Task: estimate the PBEsol result for V<sub>O</sub>-mediated S<sub>O</sub> diffusion in ZnO (path: the lowest for long-range travel within one plane, charge +2) (remark: a rival form or path lies close; not checked against measurements).
Answer: lowest eigenvalue of the saddle-point elastic dipole tensor relative to the orientation-averaged ground state (positive for lattice expansion) -9.6 eV, intermediate principal value of the saddle-point elastic dipole tensor relative to the orientation-averaged ground state (positive = expansive) -4.0 eV and maximum eigenvalue of the elastic dipole difference P<sub>saddle</sub> − ⟨P<sub>gs</sub>⟩, with ⟨ ⟩ the average over orientations (positive = expansive) -0.3 eV

Task: estimate the RPBE result for an isolated Nb adatom at the B-type step (triangular microfacet) on Pt(111) (remark: the same calculation in r2SCAN+rVV10 missed its lab check on barriers; the adatom is metastable, as it's lower once it enters or rearranges the surface; the program warned about an electronic state).
Answer: activation energy for adatom hopping along the foot of the step 0.484 eV, descent saddle-point energy for the exchange mechanism, relative to the upper-edge adsorption site 0.096 eV and E<sub>ES</sub> (exchange), descent saddle relative to terrace saddle 0.139 eV

Task: estimate the r2SCAN result for an In atom (with a share of the trapped electrons; neighbours O at 2.16, 2.19, 2.24 and 2.24 Å; nearest metal In at 3.16 Å; 1.96 Å from the defect) at an O vacancy holding one H (charge -1; as H on metal; the missing O was bonded to 3 In and 1 Zn; nearest metals In at 2.0 Å, In at 2.0 Å, Zn at 2.3 Å, In at 2.7 Å and Zn at 3.2 Å) in amorphous In-Ga-Zn-O (In:Ga:Zn = 4:2:3) (remark: such values missed their lab check, which had only other elements; a learned potential made the glass; it may ionize in a larger cell; metals trap two of the electrons, and in HSE06 such forms are almost never as stable as charge +1).
Answer: QCC C_Q for In-115 278 MHz and EFG asymmetry parameter η 0.32

Task: estimate the PBEsol + harmonic transition-state theory on rescaled r2SCAN geometries and vibrations result for Cl diffusing interstitially in RhSi [#62] (at rest Cl takes a site of Si and pushes that atom out, in the slowest direction, along [100]) (remark: not checked against measurements; the small cell strains the saddle, raising its energy; the barrier for three-dimensional diffusion is at rougher settings; one hop wasn't confirmed by a DFT saddle, so a barrier may be higher; most of the impurity would be trapped at vacancies, so a measured diffusivity would be lower).
Answer: log₁₀ D (D in m²/s) at 100 °C -28.0, log₁₀ D (D in m²/s) at 400 °C -18.4, log₁₀ D (D in m²/s) at 800 °C -14.0, diffusion activation energy Q (from the slope of the Arrhenius plot at 400 °C) 1.59 eV and log10 of the diffusion pre-exponential factor D<sub>0</sub> (m²/s) at 400 °C -6.5

Task: estimate the PBEsol ΔSCF on r2SCAN+rVV10 geometries result for an N atom (bonded to 2 C and Si, and to Cu of the surface) of intact adsorbed SiH3(NEt2) on clean Cu(111) (coverage 1.14 per nm²) (remark: its lab check passed, but had no case like this).
Answer: E<sub>B</sub>(N 1s) (E<sub>F</sub> = 0, calibrated to one experimental line) 398.85 eV

Task: estimate the RPBE-D3//r2SCAN+rVV10 result for OH on β-Si<sub>3</sub>N<sub>4</sub>(0001) with 6.0 Si-H and 6.0 NH per nm² (coverage 0.67 per nm², reacted: its O on 1 Si, H came loose from the slab, and in the surface 1 Si-H bond opened) (remark: not checked against measurements; other products may be lower).
Answer: energy of reactive adsorption from the gas phase, negative for exothermic adsorption -1.59 eV

Task: estimate the r2SCAN molecular dynamics result for one impact of a neutral 15 eV Ar atom on clean MgO(100) surface (incident along the normal, aimed at a point 0.1 Å from the middle of the widest gap between the top atoms, on a line that passes 1.40 Å from O at the top and 1.45 Å from Mg at the top, slab at 0 K, depths below the host's highest atom, negative above it) (remark: one trajectory, not a mean).
Answer: projectile depth d(t = 1.3 fs) -3.79 Å, projectile depth d(t = 8.9 fs) -3.14 Å, projectile depth d(t = 16.6 fs) -2.49 Å, projectile depth d(t = 24.4 fs) -1.84 Å, projectile depth d(t = 33.3 fs) -1.21 Å and projectile depth d(t = 35.6 fs) -1.09 Å

Task: estimate the r2SCAN result for an O atom (bonded to 2 Ga and 1 Zn; 3.43 Å from the defect) at an O vacancy with one H 3.5 Å away (charge -1; as H on metal; the missing O was bonded to 2 In and 1 Zn; the metals nearest to the vacant site are In at 1.6 Å, Zn at 1.7 Å, Zn at 1.8 Å, In at 3.6 Å and Zn at 4.0 Å) in amorphous In-Ga-Zn-O (In:Ga:Zn = 2:1:2) (remark: such values missed their lab check; a learned potential made the glass; metals trap two of the electrons, and in HSE06 such forms are almost never as stable as charge +1).
Answer: ¹⁷O C_Q 3.97 MHz and EFG asymmetry parameter η 0.78

Q: What does HSE06 on r2SCAN geometries give for an In atom (bonded to 6 O; to 7 O without the defect; 2.51 Å from the defect) at an O vacancy (charge +2; the missing O was bonded to 4 In; nearest metals In at 1.8 Å, In at 2.3 Å, In at 2.5 Å, In at 2.8 Å and Ga at 3.5 Å) in amorphous In-Ga mixed oxide with a molar In-to-Ga ratio of 2:1 (remark: such values missed their lab check, which had only other elements; a learned potential made the glass; includes a lasting rearrangement of the glass)?
A: The QCC C_Q for In-115 is 159 MHz.

Task: estimate the DD-PBE0 on HSE06 geometries result for a Li–Sc defect pair (Li<sub>Ga</sub>–Sc<sub>Ga</sub>) in GaN (charge -1, spin 1/2, about C1 symmetry, nucleus: N with 4 Ga at 1.95 to 1.96 Å, 2.99 Å from the atom with the most spin).
Answer: ¹⁴N isotropic hyperfine coupling constant 3.71 MHz, nitrogen-14 anisotropic hyperfine parameter (A∥ − a)/2 2.68 MHz, ¹⁴N NQCC 0.17 MHz and net unpaired spin inside the atomic Voronoi polyhedron 0.047 electrons

Task: estimate the PBEsol ΔSCF on HSE06 geometries result for a Si atom (bonded to 1 H at 1.49 Å, 1 O at 1.63 Å and 2 Si at 2.32 to 2.36 Å; bonded to the added H; 1.1 Å into the Si from the interface) at a regular Si-Si bond with added 2 H (charge 0; 1.0 Å into the Si from the interface) in a stack of Si4O5N2 on Si(001) (remark: atoms' shifts narrowly missed their lab check; one small model of the interface; a bond of the stack has broken; the frozen core made Si's shifts 12% too large in test molecules).
Answer: ΔBE(Si 2p) vs. the interior mean of defect-free Si 0.89 eV, initial-state contribution to the Si 2p core-level shift relative to the mean line position inside the defect-free Si 0.37 eV and final-state relaxation part of the Si 2p chemical shift vs. the average line inside defect-free silicon 0.52 eV

Q: What does r2SCAN give for an In atom (bonded to 5 O and 1 H; to 5 O without the defect; 2.40 Å from the defect) at an O vacancy holding one H (charge -1; as H on metal; the missing O was bonded to 4 In; nearest metals In at 2.1 Å, In at 2.1 Å, In at 2.5 Å, In at 2.6 Å and In at 2.8 Å) in amorphous In-Ga-Zn-O (In:Ga:Zn = 3:1:1) (remark: such values missed their lab check, which had only other elements; a learned potential made the glass; it may ionize in a larger cell; metals trap two of the electrons, and in HSE06 such forms are almost never as stable as charge +1)?
A: The QCC C_Q for In-115 is -248 MHz and the EFG asymmetry parameter η is 0.74.

Q: What does r2SCAN give for V<sub>O</sub>-mediated S<sub>O</sub> diffusion in HfSiO<sub>4</sub> [#141] (path: the lowest for long-range travel, charge +2) (remark: not checked against measurements)?
A: The lowest eigenvalue of the saddle-point elastic dipole tensor relative to the orientation-averaged ground state (positive for lattice expansion) is -11.1 eV, the intermediate principal value of the saddle-point elastic dipole tensor relative to the orientation-averaged ground state (positive = expansive) is 11.8 eV and the maximum eigenvalue of the elastic dipole difference P<sub>saddle</sub> − ⟨P<sub>gs</sub>⟩, with ⟨ ⟩ the average over orientations (positive = expansive) is 19.8 eV.

Task: estimate the r2SCAN+rVV10 result for Cr-doped rocksalt GaN with 16.7% of the cation sites substituted (stress-free, one quasi-random Ga40Cr8N48 cell) (remark: an electronic state is unsure).
Answer: volume per cation 18.58 Å^3 and total magnetization of the cell, spin only, initialized ferromagnetically 24 Bohr magnetons

Task: estimate the HSE06 ΔSCF on r2SCAN+rVV10 geometries result for a surface O atom (bonded to H and 2 La; 0.1 Å above the adsorbate-free surface's top heavy atom) beside reacted HCOOH (split into CHO2 (on La) and H (on O)) on hydroxylated hexagonal La2O3(0001), with 10.0 OH per nm² (coverage 0.83 per nm²) (remark: its lab check passed, but had no case like this; one of several forms of this termination; the surface is metastable, as it has a lower form; the substrate's O line converged slowly; other products may be lower; a little less sure, as it converged slowly).
Answer: O 1s BE shift from the substrate signal 2.01 eV

Task: estimate the TASK on r2SCAN geometries result for InGaZnO<sub>4</sub> in the R3m structure with 11.1% La occupancy of the In positions (dopant density 1.4×10²¹ cm⁻³) (crystal with Ga and Zn in separate layers, periodic array of neutral dopants, at the undoped r2SCAN lattice, no spin-orbit coupling) (remark: not checked against measurements).
Answer: VBM shift upon doping, with host-core alignment 0.010 eV, unfolded spectral weight of the valence band maximum 98 %, lanthanum character of the valence band edge 0.1 %, ΔE<sub>CBM</sub> (doped minus undoped, host cores aligned) 0.164 eV, remaining spectral weight at the bottom of the conduction band 93 % and La contribution to the conduction band minimum 0.4 %